DFT results

When MgZn4S3O2 (Imm2, No. 44) is calculated with DFT-PBEsol, the direction-averaged hole mass mh (harmonic mean) is 0.454 mₑ, the shear modulus (VRH average) is 33.87 GPa, the Young's modulus (Voigt–Reuss–Hill average) is 90.54 GPa, the maximum zone-centre phonon frequency ω_max of the modelled cell is 528.4 cm^-1, the mixing enthalpy with respect to Imm2 MgZn4O5 and Imm2 MgZn4S5 is 56.62 meV per atom and the Poisson's ratio νH in the Hill approximation is 0.336.
When Mg2GeO4 (I-42d) is calculated with DFT-r2SCAN (remark: doubtful), the direction-averaged hole mass mh (harmonic mean) is 3.322 mₑ.
We ran DFT-PBE on AlIn5P6 (P31m, No. 157) and found that its direction-averaged hole mass mh (harmonic mean) is 0.194 mₑ and its mixing enthalpy with respect to P63mc InP and P63mc AlP is 3.777 meV per atom.
When ordered Sn0.5Ge0.5Bi2Te4 (C2/m, No. 12) is calculated with vdW-DF-C09, the direction-averaged hole mass mh (harmonic mean) is 0.080 mₑ.
When SnO2 (P6422, No. 181) is calculated with DFT-r2SCAN (remark: doubtful), the direction-averaged hole mass mh (harmonic mean) is 6.444 mₑ.
When matlockite-type BiOI is calculated with rev-vdW-DF2 (remark: doubtful), the direction-averaged hole mass mh (harmonic mean) is 0.626 mₑ.
When HfSiO4 (Fmmm, No. 69) is calculated with TPSS (remark: doubtful), the direction-averaged hole mass mh (harmonic mean) is 1.778 mₑ.
When BaCaW2O8 (I-4) is calculated with DFT-r2SCAN (remark: doubtful), the direction-averaged hole mass mh (harmonic mean) is 2.401 mₑ.
We ran DFT-r2SCAN on Ti2Pt2GeSi (R3m) and found that its direction-averaged hole mass mh (harmonic mean) is 0.660 mₑ.
When Li4C2P3N (Amm2, No. 38) is calculated with DFT-PBEsol (remark: doubtful), the direction-averaged hole mass mh (harmonic mean) is 0.137 mₑ.
When a 2D sheet of H2CuSO5 (P-1, No. 2) (1 layer) is calculated with LDA+U (remark: doubtful), the direction-averaged hole mass mh (harmonic mean) is 4.499 mₑ.
We ran PBE+D3(BJ) on ordered Al0.5In0.5P0.25As0.5Sb0.25 (Pmm2, No. 25) (remark: doubtful) and found that its direction-averaged hole mass mh (harmonic mean) is 0.344 mₑ.